First-principles data

ZnSnF6 (zinc hexafluorostannate) in R-3
functional: r2SCAN+D3(BJ)
one-third of the trace of the high-frequency dielectric tensor: 2.253
zero-frequency electronic refractive index (directional average): 1.501
refractive index difference ne − no: 0.012

WOBr3 (tungsten oxytribromide) in C2/m, +1% strain applied along the [100] axis
functional: r2SCAN+rVV10
remark: without LO-TO splitting
highest optical phonon frequency at Γ: 532 cm⁻¹

Bi2SbAsSe2Te4 in Pm
functional: r2SCAN+D3(BJ)
theoretical density: 6.879 g cm⁻³
mean nearest-neighbor separation: 2.916 Å
length of lattice vector a: 7.297 Å
lattice parameter b: 4.186 Å
lattice parameter c: 10.43 Å
conventional unit cell angle β: 103.5 degrees

SrPdSb in P-6m2
functional: LDA
cell volume per atom: 25.4 Å3/atom

MgGeP2 (magnesium germanium phosphide) in I-42d, shear strain of +1.5% between the [100] and [001] directions
functional: r²SCAN
energy difference ΔE with respect to the unstrained lattice: 0.785 meV atom⁻¹
stress in shear: 0.760 GPa

OsSi4As4 in P1, on the lattice of OsSi4P4
functional: HSE
theoretical electronic band gap: 2.04 eV

Mo4Se7S in Cm
functional: LDA
remark: doubtful: it includes the strain energy of another functional's geometry
heat of formation: -0.64 eV per atom

CoNi3Ag2 in P2/m
functional: GGA-PBEsol
net magnetization: 0.54 μB/atom

Sr2ZnPAs in P2_1/m
functional: MACE-MPA-0 (machine-learned potential)
compression modulus: 35 GPa

MgCdZn4Se6 in Pmm2
functional: GGA-PBEsol
S-wave velocity of the polycrystalline material: 2.119 km s⁻¹
Debye characteristic temperature from elastic data: 245.8 K

Ca3BeN2O in P4/mmm
functional: SevenNet-0 (machine-learned potential)
remark: without LO-TO splitting
highest optical phonon frequency at Γ: 1250 cm⁻¹

MgCdZn2Te2S2 in Cm
functional: GGA-PBEsol
heat of formation: -0.65 eV per atom

CaAgSCl in R-3m
functional: r2SCAN+D4
remark: doubtful: it includes the strain energy of another functional's geometry
heat of formation: -1.70 eV per atom

SrCo2P2 in P3_221, using the SrIr2P2 cell parameters
functional: HSE
theoretical direct band gap: 0.657 eV

Be5Sc in P6/mmm
functional: r²SCAN
heat of formation: -0.21 eV per atom

Rb4Au4Se2TeS in Imm2, 2 GPa
functional: r2SCAN0
theoretical direct band gap: 3.926 eV